Calculated properties

Compound	Symmetry	System	Method	Remark	Result
C16H20MnN8O6	P-1	-	r²SCAN+rVV10	without LO-TO splitting	highest-frequency Γ mode without LO–TO splitting 3359 cm⁻¹
CuP3O9	Cc	-	r²SCAN and HSE06	-	position of the strongest infrared absorption band 1151 cm⁻¹; integrated intensity of the strongest infrared absorption band 2620 km/mol; infrared intensity sum 16261 km/mol; wavenumber of the highest-lying longitudinal polar phonon 1300 cm⁻¹
LaZnAsSe	R-3m	-	r²SCAN+rVV10	-	phonon free energy Fph(50 K) 23 meV/atom; phonon free energy Fph(100 K) 17 meV/atom; phonon free energy Fph(200 K) -8 meV/atom; phonon free energy Fph(298 K) -44 meV/atom; phonon free energy Fph(600 K) -199 meV/atom; phonon free energy Fph(1000 K) -465 meV/atom
AgCuGa2Te2Se2	C2	-	r²SCAN and r²SCAN+rVV10	-	electronic contribution to the dielectric constant 10.0; ionic permittivity 2.37; optical refractive index 3.16; n_max − n_min 0.051; electronic zero-frequency reflectivity R(0) 0.270; optical polarizability 36.8 Å³ per formula unit
Ag3Zr2F14	P-1	-	r²SCAN and HSE06	-	wavenumber of the highest-lying longitudinal polar phonon 663 cm⁻¹
CuBe2GaTe4	I-42m	holes	HSE06 with spin–orbit coupling	-	(PF/τ)_max (300 K, abs(S) ≥ 100 μV/K) 5.1 ×10¹⁰ W/(m K² s); (PF/τ)_max (900 K, abs(S) ≥ 100 μV/K) 35 ×10¹⁰ W/(m K² s)
CaMg2Ga2N4	Cm	at 600 K	r2SCAN	-	50% thermal conductivity accumulation frequency 84 cm⁻¹; 90% thermal conductivity accumulation frequency 280 cm⁻¹
Sc4Ge2O	I4/mmm	-	r2SCAN	-	ΔHf -1.52 eV/atom